Computed values

When an isolated neutral Ge–La atom pair (lowest-lying state found, measured from the free-atom dissociation limit) is calculated with scalar-relativistic r2SCAN (remark: not checked against measurements), the interaction energy (0.3 Å apart) is 10533.2 eV, the interaction energy (0.35 Å apart) is 7137.6 eV, the interaction energy (0.4 Å apart) is 4928.5 eV, the interaction energy (0.45 Å apart) is 3457.4 eV, the interaction energy (0.5 Å apart) is 2508.3 eV and the interaction energy (0.6 Å apart) is 1416.0 eV.
When an isolated neutral Li–C atom pair (lowest-lying state found, measured from the free-atom dissociation limit) is calculated with scalar-relativistic MP2 (remark: not checked against measurements), the interaction energy (0.6 Å apart) is 36.28 eV, the interaction energy (0.7 Å apart) is 23.41 eV, the interaction energy (0.8 Å apart) is 15.97 eV, the interaction energy (0.9 Å apart) is 11.04 eV, the interaction energy (1 Å apart) is 7.458 eV and the interaction energy (1.1 Å apart) is 4.816 eV.
When an isolated pair of neutral Rb and Pb atoms (lowest electronic state found, relative to the separate atoms) is calculated with scalar-relativistic Hartree-Fock (remark: not checked against measurements), the interaction energy (0.35 Å apart) is 10340.4 eV, the interaction energy (0.4 Å apart) is 7146.6 eV, the interaction energy (0.45 Å apart) is 5027.8 eV, the interaction energy (0.5 Å apart) is 3588.1 eV, the interaction energy (0.6 Å apart) is 1966.1 eV and the interaction energy (0.7 Å apart) is 1163.1 eV.
When an isolated neutral Rh–Xe atom pair (lowest-lying state found, measured from the free-atom dissociation limit) is calculated with scalar-relativistic LDA (remark: not checked against measurements), the interaction energy (0.8 Å apart) is 667.3 eV, the interaction energy (0.9 Å apart) is 423.2 eV, the interaction energy (1 Å apart) is 270.8 eV, the interaction energy (1.1 Å apart) is 172.4 eV, the interaction energy (1.2 Å apart) is 110.1 eV and the interaction energy (1.3 Å apart) is 70.67 eV.
When an isolated neutral B–Ne atom pair (lowest-lying state found, measured from the free-atom dissociation limit) is calculated with scalar-relativistic MP2 (remark: not checked against measurements), the interaction energy (2.2 Å apart) is 0.274 eV, the interaction energy (2.4 Å apart) is 0.135 eV and the interaction energy (2.6 Å apart) is 0.061 eV.
We ran scalar-relativistic r2SCAN on an isolated neutral O–I atom pair (lowest-lying state found, measured from the free-atom dissociation limit) (remark: not checked against measurements) and found that its interaction energy (0.5 Å apart) is 854.8 eV, its interaction energy (0.6 Å apart) is 483.8 eV, its interaction energy (0.7 Å apart) is 291.3 eV, its interaction energy (0.8 Å apart) is 183.3 eV, its interaction energy (0.9 Å apart) is 116.3 eV and its interaction energy (1 Å apart) is 70.55 eV.
When an isolated neutral Mn–Sn atom pair (lowest-lying state found, measured from the free-atom dissociation limit) is calculated with scalar-relativistic LDA (remark: not checked against measurements), the interaction energy (1.3 Å apart) is 41.81 eV, the interaction energy (1.4 Å apart) is 26.71 eV, the interaction energy (1.5 Å apart) is 16.60 eV, the interaction energy (1.6 Å apart) is 9.879 eV, the interaction energy (1.8 Å apart) is 2.426 eV and the interaction energy (2 Å apart) is -0.964 eV.
When an isolated neutral Ar–Lu atom pair (lowest-lying state found, measured from the free-atom dissociation limit) is calculated with scalar-relativistic Hartree-Fock (remark: not checked against measurements), the interaction energy (1.3 Å apart) is 48.14 eV, the interaction energy (1.4 Å apart) is 34.25 eV, the interaction energy (1.5 Å apart) is 24.34 eV, the interaction energy (1.6 Å apart) is 17.29 eV, the interaction energy (1.8 Å apart) is 8.676 eV and the interaction energy (2 Å apart) is 4.447 eV.
We ran scalar-relativistic ωB97M-V on an isolated neutral Os–Au atom pair (lowest-lying state found, measured from the free-atom dissociation limit) (remark: not checked against measurements; lacks spin-orbit coupling, which matters here) and found that its interaction energy (1.2 Å apart) is 126.1 eV, its interaction energy (1.3 Å apart) is 79.92 eV, its interaction energy (1.4 Å apart) is 50.99 eV, its interaction energy (1.5 Å apart) is 32.60 eV, its interaction energy (1.6 Å apart) is 20.56 eV and its interaction energy (1.8 Å apart) is 7.507 eV.
When an isolated neutral F–Pt atom pair (lowest-lying state found, measured from the free-atom dissociation limit) is calculated with scalar-relativistic Hartree-Fock (remark: not checked against measurements; lacks spin-orbit coupling, which matters here), the interaction energy (1.4 Å apart) is 6.335 eV, the interaction energy (1.5 Å apart) is 2.589 eV and the interaction energy (1.6 Å apart) is 0.374 eV.
We ran scalar-relativistic Hartree-Fock on an isolated pair of neutral Tc and Pd atoms (lowest electronic state found, relative to the separate atoms) (remark: not checked against measurements) and found that its interaction energy (0.7 Å apart) is 956.4 eV, its interaction energy (0.8 Å apart) is 553.8 eV, its interaction energy (0.9 Å apart) is 326.4 eV, its interaction energy (1 Å apart) is 197.6 eV, its interaction energy (1.1 Å apart) is 122.6 eV and its interaction energy (1.2 Å apart) is 76.92 eV.
When an isolated neutral Nb–Ba atom pair (lowest-lying state found, measured from the free-atom dissociation limit) is calculated with scalar-relativistic CCSD(T) (remark: not checked against measurements), the interaction energy (0.9 Å apart) is 416.9 eV, the interaction energy (1 Å apart) is 275.9 eV, the interaction energy (1.1 Å apart) is 184.4 eV, the interaction energy (1.2 Å apart) is 124.0 eV, the interaction energy (1.3 Å apart) is 83.49 eV and the interaction energy (1.4 Å apart) is 55.40 eV.
When an isolated pair of neutral Cl and Se atoms (lowest electronic state found, relative to the separate atoms) is calculated with scalar-relativistic PBE0 (remark: not checked against measurements), the interaction energy (1.1 Å apart) is 67.44 eV, the interaction energy (1.2 Å apart) is 42.48 eV, the interaction energy (1.3 Å apart) is 25.80 eV, the interaction energy (1.4 Å apart) is 14.84 eV, the interaction energy (1.5 Å apart) is 7.757 eV and the interaction energy (1.6 Å apart) is 3.243 eV.
When an isolated neutral Mg–Pd atom pair (lowest-lying state found, measured from the free-atom dissociation limit) is calculated with scalar-relativistic r2SCAN (remark: not checked against measurements), the interaction energy (1.8 Å apart) is 0.345 eV, the interaction energy (2 Å apart) is -1.230 eV and the interaction energy (2.2 Å apart) is -1.745 eV.
We ran scalar-relativistic ωB97M-V on an isolated neutral Ne–Ta atom pair (lowest-lying state found, measured from the free-atom dissociation limit) (remark: not checked against measurements; lacks spin-orbit coupling, which matters here) and found that its interaction energy (1.4 Å apart) is 13.62 eV, its interaction energy (1.5 Å apart) is 8.796 eV, its interaction energy (1.6 Å apart) is 5.754 eV, its interaction energy (1.8 Å apart) is 2.512 eV, its interaction energy (2 Å apart) is 1.164 eV and its interaction energy (2.2 Å apart) is 0.614 eV.
When an isolated pair of neutral Sc and Cs atoms (lowest electronic state found, relative to the separate atoms) is calculated with scalar-relativistic CCSD(T) (remark: not checked against measurements), the interaction energy (2.6 Å apart) is 1.009 eV, the interaction energy (2.8 Å apart) is 0.621 eV and the interaction energy (3 Å apart) is 0.402 eV.
When an isolated neutral B–Zr atom pair (lowest-lying state found, measured from the free-atom dissociation limit) is calculated with scalar-relativistic LDA (remark: not checked against measurements), the interaction energy (0.4 Å apart) is 843.7 eV, the interaction energy (0.45 Å apart) is 609.9 eV, the interaction energy (0.5 Å apart) is 451.4 eV, the interaction energy (0.6 Å apart) is 262.2 eV, the interaction energy (0.7 Å apart) is 158.6 eV and the interaction energy (0.8 Å apart) is 95.54 eV.
When an isolated neutral Cd–Cs atom pair (lowest-lying state found, measured from the free-atom dissociation limit) is calculated with scalar-relativistic r2SCAN (remark: not checked against measurements), the interaction energy (1.4 Å apart) is 58.62 eV, the interaction energy (1.5 Å apart) is 40.93 eV, the interaction energy (1.6 Å apart) is 28.95 eV, the interaction energy (1.8 Å apart) is 14.99 eV, the interaction energy (2 Å apart) is 8.114 eV and the interaction energy (2.2 Å apart) is 4.562 eV.
When an isolated pair of neutral Rh and W atoms (lowest electronic state found, relative to the separate atoms) is calculated with scalar-relativistic CCSD(T) (remark: not checked against measurements; lacks spin-orbit coupling, which matters here; less sure, as one determinant describes the pair poorly), the interaction energy (2 Å apart) is -2.617 eV.
We ran scalar-relativistic MP2 on an isolated pair of neutral Fe and Ga atoms (lowest electronic state found, relative to the separate atoms) (remark: not checked against measurements) and found that its interaction energy (1 Å apart) is 92.38 eV, its interaction energy (1.1 Å apart) is 57.94 eV, its interaction energy (1.2 Å apart) is 34.60 eV, its interaction energy (1.5 Å apart) is 8.778 eV, its interaction energy (1.8 Å apart) is 2.144 eV and its interaction energy (2 Å apart) is 0.468 eV.
We ran scalar-relativistic CCSD(T) on an isolated pair of neutral Co and Mo atoms (lowest electronic state found, relative to the separate atoms) (remark: not checked against measurements) and found that its interaction energy (0.7 Å apart) is 534.1 eV, its interaction energy (0.8 Å apart) is 296.6 eV, its interaction energy (0.9 Å apart) is 171.4 eV, its interaction energy (1 Å apart) is 101.1 eV, its interaction energy (1.1 Å apart) is 59.66 eV and its interaction energy (1.2 Å apart) is 34.63 eV.
When an isolated pair of neutral N and Os atoms (lowest electronic state found, relative to the separate atoms) is calculated with scalar-relativistic LDA (remark: not checked against measurements), the interaction energy (0.5 Å apart) is 790.1 eV, the interaction energy (0.6 Å apart) is 431.8 eV and the interaction energy (0.7 Å apart) is 237.4 eV.
We ran scalar-relativistic Hartree-Fock on an isolated pair of neutral Ni and Te atoms (lowest electronic state found, relative to the separate atoms) (remark: not checked against measurements) and found that its interaction energy (0.3 Å apart) is 8993.8 eV, its interaction energy (0.35 Å apart) is 6052.2 eV, its interaction energy (0.4 Å apart) is 4242.4 eV, its interaction energy (0.45 Å apart) is 3037.2 eV, its interaction energy (0.5 Å apart) is 2163.6 eV and its interaction energy (0.6 Å apart) is 1161.3 eV.
When an isolated neutral Ar–Ru atom pair (lowest-lying state found, measured from the free-atom dissociation limit) is calculated with scalar-relativistic MP2 (remark: not checked against measurements), the interaction energy (0.7 Å apart) is 500.1 eV, the interaction energy (0.8 Å apart) is 302.2 eV, the interaction energy (0.9 Å apart) is 182.4 eV, the interaction energy (1 Å apart) is 113.8 eV, the interaction energy (1.1 Å apart) is 72.74 eV and the interaction energy (1.2 Å apart) is 46.97 eV.
When an isolated neutral Al–Ni atom pair (lowest-lying state found, measured from the free-atom dissociation limit) is calculated with scalar-relativistic MP2 (remark: not checked against measurements; less sure, as one determinant describes the pair poorly), the interaction energy (0.9 Å apart) is 86.46 eV.
When an isolated neutral C–Os atom pair (lowest-lying state found, measured from the free-atom dissociation limit) is calculated with scalar-relativistic CCSD(T) (remark: not checked against measurements), the interaction energy (0.2 Å apart) is 7202.4 eV, the interaction energy (0.25 Å apart) is 4405.8 eV, the interaction energy (0.3 Å apart) is 2877.4 eV, the interaction energy (0.35 Å apart) is 1939.2 eV, the interaction energy (0.4 Å apart) is 1339.7 eV and the interaction energy (0.45 Å apart) is 950.8 eV.
We ran scalar-relativistic r2SCAN on an isolated neutral Y–Pb atom pair (lowest-lying state found, measured from the free-atom dissociation limit) (remark: not checked against measurements) and found that its interaction energy (0.35 Å apart) is 10783.1 eV, its interaction energy (0.4 Å apart) is 7436.6 eV, its interaction energy (0.45 Å apart) is 5213.4 eV, its interaction energy (0.5 Å apart) is 3728.5 eV, its interaction energy (0.6 Å apart) is 2053.2 eV and its interaction energy (0.7 Å apart) is 1210.6 eV.
We ran scalar-relativistic LDA on an isolated neutral S–Co atom pair (lowest-lying state found, measured from the free-atom dissociation limit) (remark: not checked against measurements) and found that its interaction energy (0.2 Å apart) is 8225.8 eV, its interaction energy (0.25 Å apart) is 5171.9 eV, its interaction energy (0.3 Å apart) is 3377.7 eV, its interaction energy (0.35 Å apart) is 2281.2 eV, its interaction energy (0.4 Å apart) is 1581.3 eV and its interaction energy (0.45 Å apart) is 1127.4 eV.
We ran scalar-relativistic r2SCAN on an isolated neutral Mg–Cs atom pair (lowest-lying state found, measured from the free-atom dissociation limit) (remark: not checked against measurements) and found that its interaction energy (1.1 Å apart) is 88.38 eV, its interaction energy (1.2 Å apart) is 64.19 eV, its interaction energy (1.3 Å apart) is 47.24 eV, its interaction energy (1.4 Å apart) is 34.87 eV, its interaction energy (1.5 Å apart) is 25.73 eV and its interaction energy (1.6 Å apart) is 19.02 eV.
We ran scalar-relativistic MP2 on an isolated neutral B–Y atom pair (lowest-lying state found, measured from the free-atom dissociation limit) (remark: not checked against measurements) and found that its interaction energy (0.9 Å apart) is 62.12 eV, its interaction energy (1 Å apart) is 37.76 eV, its interaction energy (1.1 Å apart) is 22.94 eV, its interaction energy (1.2 Å apart) is 14.03 eV, its interaction energy (1.3 Å apart) is 8.598 eV and its interaction energy (1.4 Å apart) is 5.116 eV.
When an isolated neutral H–B atom pair (lowest-lying state found, measured from the free-atom dissociation limit) is calculated with scalar-relativistic LDA (remark: not checked against measurements), the interaction energy (0.6 Å apart) is 10.90 eV, the interaction energy (0.7 Å apart) is 4.279 eV, the interaction energy (0.8 Å apart) is 0.424 eV, the interaction energy (0.9 Å apart) is -1.791 eV and the interaction energy (1 Å apart) is -3.013 eV.
When an isolated neutral Zn–Cd atom pair (lowest-lying state found, measured from the free-atom dissociation limit) is calculated with scalar-relativistic MP2 (remark: not checked against measurements), the interaction energy (1.5 Å apart) is 18.66 eV, the interaction energy (1.6 Å apart) is 12.37 eV, the interaction energy (1.8 Å apart) is 5.556 eV, the interaction energy (2 Å apart) is 2.535 eV, the interaction energy (2.2 Å apart) is 1.156 eV and the interaction energy (2.4 Å apart) is 0.511 eV.